Calculated properties

| compound | system | method | remark | result |
|---|---|---|---|---|
| missing O atom with N added, near the boundary of amorphous HfO2 on amorphous In3GaZn2O8 | 0.5 Å into the a-In3GaZn2O8 from interface 2 | HSE06 hybrid DFT | one site in one model | net spin moment, q = +2 1 μB; N–O bond length, the shortest bond of the N atom, in charge state +2 1.356 angstrom; q_IAO(N), charge state +2 -0.34 e; maximum on-site spin moment from Hirshfeld partitioning, on N, charge state +2 0.60 μB |
| substitutional tungsten on the sulfur sublattice of an unsupported 2H-WS2 monolayer at 4% tensile biaxial strain | - | HSE06 hybrid DFT | such sites, shapes and spins missed their lab check | net spin magnetic moment (q = +1) 1 μB; net spin magnetic moment (q = 0) 0.0 μB; net spin magnetic moment (q = -1) 1 μB |
| one S atom on free-standing pristine hexagonal bilayer SiO2 | at the transition state for passing through | rev-vdW-DF2 on r2SCAN+rVV10 geometries | - | total magnetic moment μ_tot (spin contribution) 2 μB |
| an N vacancy near the interface of Si3N4 on the polar faces of Al0.25Ga0.75N | 1.2 Å into the amorphous Si3N4 from interface 1, the metal face, (0001), of Al0.25Ga0.75N against Si3N4, at a site bonded to 1 Ga + 2 Si | HSE06 hybrid DFT | one site in one model | net spin moment, q = 0 1 μB; d_min(Si-Ga) across the vacancy, q = 0 2.56 angstrom; maximum on-site spin moment from Hirshfeld partitioning, on Si, charge state 0 0.29 μB |
| a Si vacancy near the interface of SiO2 on 4H-SiC(11-20) | 0.7 Å into the 4H-SiC from interface 2, at a site bonded to 3 C + 1 O | HSE06 hybrid DFT | one site in one model; the defect moves or rebonds away from this site | net spin moment, q = -2 0.00 μB; minimum C–C distance across the vacancy (q = -2) 1.63 angstrom |
| O_i point defect near the SiO2-on-Si3N4 interface | d = 0.5 Å from interface 1 into a-Si3N4, bonding: 2 Si (q = +1), 2 Si (q = -2) | HSE06 hybrid DFT | one site in one model; the defect moves or rebonds away from this site; its depth differs with its charge | net spin moment, q = -1 1 μB; O–Si bond length, the shortest bond of the O atom, in charge state -1 1.592 angstrom; q_IAO(O), charge state -1 -0.93 e; maximum on-site spin moment from Hirshfeld partitioning, on N, charge state -1 0.73 μB |
| missing O atom with N added, near the boundary of amorphous Al2O3 on amorphous InGaZn4O7 | 0.4 Å into the a-Al2O3 from interface 2 | HSE06 hybrid DFT | one site in one model | net spin moment, q = -1 0.00 μB; N–Al bond length, the shortest bond of the N atom, in charge state -1 1.832 angstrom; q_IAO(N), charge state -1 -1.18 e |
| isolated yttrium adatom on an unsupported 2H-MoSe2 monolayer | - | HSE06 hybrid DFT | the same atoms are lower as another defect; such sites, shapes and spins missed their lab check | net spin magnetic moment (q = +2) 1 μB; distance from Y to the nearest Se atom, charge state q = +2 2.70 angstrom; height of the Y atom above the outermost atomic plane (q = +2) 1.89 angstrom; Bader charge on Y (q = +2) 1.60 e; net spin magnetic moment (q = +1) 2 μB; distance from Y to the nearest Se atom, charge state q = +1 2.69 angstrom |
| Si on an outer site of N in free-standing monolayer WSi2N4 | - | HSE06 hybrid DFT | such sites, shapes and spins missed their lab check | net spin magnetic moment (q = -1) 0.0 μB |
| SiO2 on Si0.5Ge0.5(001) strained to the silicon lattice | Si dangling bond (backed by two Si and one Ge, a model of the Pb1 centre) near the interface, 1.0 Å deep in Si0.5Ge0.5, measured from interface 1 | HSE06 hybrid DFT | one site in one model | net spin moment, q = 0 1 μB; nearest-neighbor distance of the Si atom, to Si, charge state 0 2.312 angstrom; q_IAO(Si), charge state 0 -0.09 e; maximum on-site spin moment from Hirshfeld partitioning, on Si, charge state 0 0.57 μB |
| Br/V_C-graphene (one Br atom, single vacancy, free-standing sheet) | at the landing position | RPBE-D3(0) on r2SCAN+rVV10 geometries | - | total magnetic moment μ_tot (spin contribution) 0.98 μB |
| V_O near the a-Al2O3/a-InGaZnO4 interface | d = 5.1 Å from interface 2 into a-InGaZnO4, first shell 2 In / 2 Zn | HSE06 hybrid DFT | one site in one model | net spin moment, q = 0 0.00 μB; d_min(Zn-In) across the vacancy, q = 0 2.68 angstrom |
| defect complex V_O + 2 H near the heterointerface of an amorphous Al2O3 film on amorphous SiO2 | 2.1 Å into the a-Al2O3 from interface 1 | HSE06 hybrid DFT | one site in one model | net spin moment, q = 0 0.00 μB |
| Si dangling bond (backed by three O) with added H near the interface of SiO2 on Si(001) (model 2) | 2.6 Å into the a-SiO2 from interface 1 | HSE06 hybrid DFT | one site in one model | net spin moment, q = 0 0.00 μB |
| interstitial H atom in the vicinity of the a-Al2O3/a-InGa3Zn2O8 interface | on the a-InGa3Zn2O8 side, 1.4 Å from interface 2, bonds: 1 O at charge +1, 2 Ga at charge -1 | HSE06 hybrid DFT | one site in one model | net spin moment, q = 0 1 μB; q_IAO(H), charge state 0 0.06 e; maximum on-site spin moment from Hirshfeld partitioning, on H, charge state 0 0.59 μB |
| V_O + 2 H near the amorphous SiO2/amorphous InGaZnO4 interface, model 2 | 1.2 Å into the a-InGaZnO4 from interface 1 | HSE06 hybrid DFT | one site in one model; the passivant doesn't stay bonded at the defect; the defect moves or rebonds away from this site | net spin moment, q = +4 0.00 μB |
| an O vacancy with added N near the interface of amorphous Al2O3 on bixbyite In2O3(001) | 0.0 Å into the bixbyite In2O3 from interface 1 | HSE06 hybrid DFT | one site in one model | net spin moment, q = -1 0.00 μB; N–Al bond length, the shortest bond of the N atom, in charge state -1 1.871 angstrom; q_IAO(N), charge state -1 -1.01 e |
| Cr_Pt point defect in suspended monolayer 1T-PtSe2 | - | HSE06 hybrid DFT | may be a broken-symmetry spin state; such sites, shapes and spins missed their lab check | net spin magnetic moment (q = +1) 1 μB |
| Ni adatom on free-standing monolayer h-BN | - | HSE06 hybrid DFT | such sites, shapes and spins missed their lab check | net spin magnetic moment (q = -1) 1 μB; distance from Ni to the nearest B atom, charge state q = -1 2.15 angstrom; Bader charge on Ni (q = -1) -0.45 e |
| interstitial H near the interface of Al2O3 on As-terminated In0.5Ga0.5As(001) | 1.6 Å inside In0.5Ga0.5As from interface 2 between its bottom As-terminated (001) surface and Al2O3, bound to 1 As in the +1 charge state and 1 As in the -1 state | HSE06 hybrid DFT | one site in one model | net spin moment, q = -1 0.00 μB; H–As bond length, the shortest bond of the H atom, in charge state -1 1.509 angstrom; q_IAO(H), charge state -1 0.00 e |
| missing O atom with F added, near the boundary of amorphous HfO2 on amorphous InGa3Zn2O8 | 2.0 Å into the a-HfO2 from interface 1 | HSE06 hybrid DFT | one site in one model | net spin moment, q = +1 0.00 μB; F–Hf bond length, the shortest bond of the F atom, in charge state +1 2.236 angstrom; q_IAO(F), charge state +1 -0.51 e |
| interstitial H near the interface of HfO2/SiO2 on Si(110) | 2.3 Å into the amorphous HfO2 from interface 3, the second interface of SiO2 with HfO2, bonded to 1 O at charge +1, bonded to 3 Hf at charge -1 | HSE06 hybrid DFT | one site in one model | net spin moment, q = -1 0.00 μB; H–Hf bond length, the shortest bond of the H atom, in charge state -1 2.011 angstrom; q_IAO(H), charge state -1 -0.27 e |
| a Ge dangling bond (backed by three O) near the interface of nitrided GeO2 on Ge(001) | 5.1 Å into the amorphous GeO2 from interface 1 | HSE06 hybrid DFT | one site in one model | net spin moment, q = -1 0.00 μB; Ge–O bond length, the shortest bond of the Ge atom, in charge state -1 1.859 angstrom; q_IAO(Ge), charge state -1 0.80 e |
| interstitial O atom in the vicinity of the a-HfO2/a-InGaZn4O7 interface | 0.5 Å into the amorphous InGaZn4O7 from interface 1, bonded to 1 Ga + 1 Hf + 1 O at charge 0, bonded to 1 Ga + 1 Hf + 2 Zn at charge -2 | HSE06 hybrid DFT | one site in one model | net spin moment, q = -1 1 μB; O–Ga bond length, the shortest bond of the O atom, in charge state -1 1.929 angstrom; q_IAO(O), charge state -1 -0.84 e; maximum on-site spin moment from Hirshfeld partitioning, on O, charge state -1 0.56 μB |
| vacant O site with NH introduced, near the interface of amorphous HfO2 on amorphous In2O3 | 2.0 Å into the a-HfO2 from interface 1 | HSE06 hybrid DFT | one site in one model; the passivant doesn't stay bonded at the defect | net spin moment, q = +2 0.00 μB |
| free-standing 2H-MoS2 monolayer with Si at the Mo site | - | HSE06 hybrid DFT | the spin is unsure; such sites, shapes and spins missed their lab check | net spin magnetic moment (q = +1) 3 μB; net spin magnetic moment (q = 0) 2 μB |
| monolayer 1T-ZrS2 (free-standing) containing OH_S | - | HSE06 hybrid DFT | such sites, shapes and spins missed their lab check | net spin magnetic moment (q = +1) 0.0 μB; net spin magnetic moment (q = -1) 0.0 μB |
| undercoordinated Ge site (one dangling bond, three bonds to Ge) occupied by N instead of Ge near the interface between a film of Al2O3 and its Ge(001) substrate | 0.3 Å deep in Ge, interface 1, top Al2O3/Ge(001) interface | HSE06 hybrid DFT | one site in one model; the defect moves or rebonds away from this site | net spin moment, q = +2 0.00 μB; N–Ge bond length, the shortest bond of the N atom, in charge state +2 1.878 angstrom; q_IAO(N), charge state +2 -0.86 e |
| V_Si defect in the near-interface region of SiO2-on-Si0.75Ge0.25(001) with Si0.75Ge0.25 pseudomorphically strained to Si | 3.3 Å from interface 2 on the Si0.75Ge0.25 side, at a site with 1 Ge and 3 Si nearest neighbours | HSE06 hybrid DFT | one site in one model; the defect moves or rebonds away from this site | net spin moment, q = -1 1 μB; minimum Si–Si distance across the vacancy (q = -1) 2.35 angstrom; maximum on-site spin moment from Hirshfeld partitioning, on Si, charge state -1 0.34 μB |
| O on Se's site in free-standing monolayer SnSe (puckered) | - | HSE06 hybrid DFT | such sites, shapes and spins missed their lab check | net spin magnetic moment (q = 0) 0.0 μB; distance from O to the nearest Sn atom, charge state q = 0 2.11 angstrom; Bader charge on O (q = 0) -1.33 e; net spin magnetic moment (q = -1) 1 μB; distance from O to the nearest Sn atom, charge state q = -1 2.08 angstrom; Bader charge on O (q = -1) -1.35 e |
| As on S's site in free-standing monolayer GaS | - | HSE06 hybrid DFT | such sites, shapes and spins missed their lab check | net spin magnetic moment (q = +1) 0.0 μB; distance from As to the nearest Ga atom, charge state q = +1 2.38 angstrom; Bader charge on As (q = +1) -0.48 e; net spin magnetic moment (q = 0) 1 μB; distance from As to the nearest Ga atom, charge state q = 0 2.40 angstrom; Bader charge on As (q = 0) -0.57 e |
| fluorine substituting for selenium in a free-standing 2H Janus MoSSe single layer | - | HSE06 hybrid DFT | the spin is unsure; such sites, shapes and spins missed their lab check | net spin magnetic moment (q = -1) 2 μB |